DFT results

Pt2La2SbP (P3m1, trigonal) by HISS -> mean density of states in a window of roughly ±0.2 eV centred on EF 0.322 states/eV per atom
InCu3Y2 (Cm, monoclinic) by DFT (PBEsol) -> mean density of states in a window of roughly ±0.2 eV centred on EF 0.602 states/eV per atom, isotropic shear modulus μ (Hill approximation) 25.85 GPa, isotropic Young's modulus in the Voigt–Reuss–Hill (VRH) scheme 70.61 GPa, Drude plasma energy ħω_p averaged over directions 3.638 eV, orientationally averaged ρλ figure of merit 15.24 10⁻¹⁶ Ω m², Poisson's ratio from the Hill-averaged bulk and shear moduli 0.366
TaZnGaSi (I-4m2) by SCAN -> mean density of states in a window of roughly ±0.2 eV centred on EF 0.364 states/eV per atom, mean magnitude of the group velocity on the Fermi surface 4.713 10⁵ m/s
Co2YSiAs (I4mm, tetragonal) by hybrid DFT (HSE06) -> mean density of states in a window of roughly ±0.2 eV centred on EF 0.303 states/eV per atom, spin polarization around the Fermi energy -5.05 %, maximum site-projected spin moment 1.044 μB
V3C2 (R-3c, rhombohedral) by vdW-DF3-opt2 -> mean density of states in a window of roughly ±0.2 eV centred on EF 0.667 states/eV per atom
SnZnMg4 (P4/mmm, tetragonal) by DFT (PBEsol) -> mean density of states in a window of roughly ±0.2 eV centred on EF 0.344 states/eV per atom, isotropic shear modulus μ (Hill approximation) 24.01 GPa, isotropic Young's modulus in the Voigt–Reuss–Hill (VRH) scheme 60.46 GPa, elastic stiffness constant C11 78.09 GPa, elastic stiffness constant C12 21.35 GPa, elastic stiffness constant C13 24.88 GPa
ScBaSb (P4/nmm, tetragonal) by SOGGA -> mean density of states in a window of roughly ±0.2 eV centred on EF 1.458 states/eV per atom
GaTa (Cmcm, orthorhombic) by DFT (LDA) -> mean density of states in a window of roughly ±0.2 eV centred on EF 0.223 states/eV per atom, mean magnitude of the group velocity on the Fermi surface 5.336 10⁵ m/s
ZnIr2Hf (P4/mmm, tetragonal) by DFT (r2SCAN) -> mean density of states in a window of roughly ±0.2 eV centred on EF 0.189 states/eV per atom, mean magnitude of the group velocity on the Fermi surface 5.997 10⁵ m/s, Drude plasma energy ħω_p averaged over directions 3.699 eV, intraband plasma energy for polarisation parallel to the basal plane 3.459 eV, c-axis unscreened plasma energy 4.137 eV, orientationally averaged ρλ figure of merit 24.96 10⁻¹⁶ Ω m²
rocksalt NbC, under +1.8% shear between [110] and [001] by rSCAN -> mean density of states in a window of roughly ±0.2 eV centred on EF 0.351 states/eV per atom, mean magnitude of the group velocity on the Fermi surface 8.389 10⁵ m/s, strain energy 2.020 meV atom⁻¹, shear stress τ 3.245 GPa
InZnAgMn (P4mm, tetragonal), uniaxially strained by -2.25% along [110] by hybrid DFT (HSE06) (remark: doubtful: it relaxed to a cell whose proportions differ from the given one's by over 8%) -> mean density of states in a window of roughly ±0.2 eV centred on EF 0.281 states/eV per atom, spin polarization around the Fermi energy -15.53 %, maximum site-projected spin moment 4.274 μB, strain energy 2.308 meV atom⁻¹, uniaxial normal stress (compression negative) -1.839 GPa
Ga2FeSi (P6_3/mmc, hexagonal), biaxially strained by -2.4% in the (0001) plane by DFT (PBEsol) -> mean density of states in a window of roughly ±0.2 eV centred on EF 0.408 states/eV per atom, strain energy 17.78 meV atom⁻¹, mean in-plane stress σ∥ (positive = tensile) -9.439 GPa